DFT results

Within r²SCAN+rVV10, amorphous Zn66Ga34 oxide (remark: a learned potential made the glass) is found to have a mass density ρ_m of 5.333 g/cc, an E-modulus of 91.1 GPa, an average cation CN of 4.24, an average distance between bonded atoms of 1.949 Å and an E_form of -1.71 eV atom⁻¹.
Fe0.7B0.24Ta0.06 metallic glass was studied in r²SCAN (remark: a learned potential made the glass), where its mass density ρ_m equals 8.199 g/cc, its CN_avg equals 12.0, its average distance between bonded atoms equals 2.469 Å and its E_form equals 0.00859 eV atom⁻¹.
a-Al0.5Ta0.5O2 was studied in r²SCAN+rVV10 (remark: a learned potential made the glass), where its mass density ρ_m equals 5.918 g/cc, its E-modulus equals 109 GPa, its average cation CN equals 5.09, its average distance between bonded atoms equals 1.894 Å and its E_form equals -3.09 eV atom⁻¹.
Within r²SCAN+rVV10, a-Zr0.73La0.21Ti0.06O1.9 (remark: a learned potential made the glass) is found to have a mass density ρ_m of 5.532 g/cc, an E-modulus of 123 GPa, an average cation CN of 6.51, an average distance between bonded atoms of 2.209 Å and an E_form of -3.68 eV atom⁻¹.
Within r²SCAN+rVV10, amorphous hafnium lanthanum oxynitride (Hf0.54La0.46O1.018N0.501) (remark: a learned potential made the glass) is found to have a mass density ρ_m of 7.803 g/cc, an E-modulus of 100 GPa, an average cation CN of 5.92, an average distance between bonded atoms of 2.297 Å and an E_form of -3.00 eV atom⁻¹.
Within r²SCAN+rVV10, a-Ti0.58Zn0.27Ta0.15O1.8 (remark: a learned potential made the glass) is found to have a mass density ρ_m of 5.102 g/cc, an E-modulus of 109 GPa, an average cation CN of 5.35, an average distance between bonded atoms of 1.960 Å and an E_form of -2.92 eV atom⁻¹.
Within r²SCAN+rVV10, Sn–Si–In–O glass (15.4 at.% Sn, 10.1 at.% Si, 9.4 at.% In and 65.1 at.% O) (remark: a learned potential made the glass) is found to have a mass density ρ_m of 5.378 g/cc, an E-modulus of 97.1 GPa, an average cation CN of 5.25, an average distance between bonded atoms of 1.993 Å and an E_form of -2.09 eV atom⁻¹.
Within r²SCAN+rVV10, a-Te0.35Sb0.33Se0.32 (remark: a learned potential made the glass) is found to have a mass density ρ_m of 5.580 g/cc, an E-modulus of 20.6 GPa, a CN_avg of 2.64, an average distance between bonded atoms of 2.774 Å and an E_form of -0.0796 eV atom⁻¹.
amorphous Ga28Si20Ge8Se44 was studied in r²SCAN+rVV10 (remark: a learned potential made the glass), where its mass density ρ_m equals 4.383 g/cc, its E-modulus equals 50.6 GPa, its CN_avg equals 3.38, its average distance between bonded atoms equals 2.430 Å and its E_form equals -0.325 eV atom⁻¹.
Within a learned potential, a-Se0.476Te0.204Ge0.2Ga0.12 is found to have a ρ_mass of 4.628 g/cc, a number density of atoms of 32.21 atoms/nm³ and a ⟨CN⟩ of 2.746.
a-Mg0.595Si0.405O1.41 was studied in a learned potential, where its ρ_mass equals 2.732 g/cc, its number density of atoms equals 81.90 atoms/nm³ and its average cation coordination equals 4.512.
amorphous In66Hf28Zn6 oxide was studied in r²SCAN+rVV10 (remark: a learned potential made the glass), where its mass density ρ_m equals 7.564 g/cc, its E-modulus equals 115 GPa, its average cation CN equals 5.75, its average distance between bonded atoms equals 2.134 Å and its E_form equals -2.38 eV atom⁻¹.
amorphous Sn74Ga14Ge6W6 oxide was studied in r²SCAN+rVV10 (remark: a learned potential made the glass), where its mass density ρ_m equals 6.191 g/cc, its E-modulus equals 110 GPa, its average cation CN equals 5.56, its average distance between bonded atoms equals 2.017 Å and its E_form equals -1.78 eV atom⁻¹.
amorphous Si11Te89 was studied in r²SCAN+rVV10 (remark: a learned potential made the glass), where its mass density ρ_m equals 5.333 g/cc, its E-modulus equals 18.5 GPa, its CN_avg equals 2.41, its average distance between bonded atoms equals 2.741 Å and its E_form equals 0.0930 eV atom⁻¹.
Within r²SCAN+rVV10, amorphous aluminum hafnium oxynitride (Al0.68Hf0.32O1.146N0.342) (remark: a learned potential made the glass) is found to have a mass density ρ_m of 5.739 g/cc, an E-modulus of 175 GPa, an average cation CN of 5.00, an average distance between bonded atoms of 1.944 Å and an E_form of -2.89 eV atom⁻¹.
Si–Al–Ca–O–N glass (24 at.% Si, 13.4 at.% Al, 2 at.% Ca, 41.8 at.% O and 18.8 at.% N) was studied in r²SCAN+rVV10 (remark: a learned potential made the glass), where its mass density ρ_m equals 2.839 g/cc, its E-modulus equals 135 GPa, its average cation CN equals 4.25, its average distance between bonded atoms equals 1.790 Å and its E_form equals -2.40 eV atom⁻¹.